DFT results

| compound | space group | theory | remark | bulk over shear modulus | longitudinal sound speed [km/s] | transverse sound speed [km/s] | mean sound speed [km/s] | Debye temperature [K] | minimum lattice thermal conductivity [W/(m K)] |
|---|---|---|---|---|---|---|---|---|---|
| orthorhombic Co₂NiPt₆ | No. 69 | r2SCAN | metallic, and in good metals electrons carry most of the heat | 2.39 | 4.59 | 2.38 | 2.66 | 329 | 0.90 |
| monoclinic Ba₃SrU₂O₉ | No. 5 | r2SCAN+U | - | 2.38 | 4.78 | 2.48 | 2.78 | 320 | 0.81 |
| Ir2Cu3Zn3 | Pmmm | r2SCAN | metallic, and in good metals electrons carry most of the heat | 3.50 | 4.59 | 2.09 | 2.35 | 299 | 0.89 |
| monoclinic Mg₂MnTiN₄ | No. 10 | r2SCAN | - | 1.26 | 9.86 | 6.13 | 6.75 | 952 | 2.8 |
| hexagonal Mg₄Rh₂GeSi | No. 187 | r2SCAN | metallic, and in good metals electrons carry most of the heat | 1.60 | 6.05 | 3.53 | 3.92 | 454 | 1.1 |
| hexagonal Y₂O₂(CN₂) | No. 194 | r2SCAN | - | 4.65 | 6.26 | 2.56 | 2.90 | 359 | 1.1 |
| tetragonal LaNiGa₆ | No. 123 | r2SCAN | metallic, and in good metals electrons carry most of the heat | 1.99 | 4.60 | 2.53 | 2.82 | 320 | 0.78 |
| spinel Ho₂MgSe₄ | - | r2SCAN+rVV10 | - | 2.80 | 3.90 | 1.92 | 2.15 | 213 | 0.47 |